* Na3RbF4 [Cmmm]: DFT-PBE mass density 3.037 g/cm^3, mean nearest-neighbor separation 2.431 Å, a 7.129 Å, unit-cell parameter b 10.05 Å, lattice parameter c 3.516 Å, average distance from the Na site to its 6 nearest neighbors 2.460 Å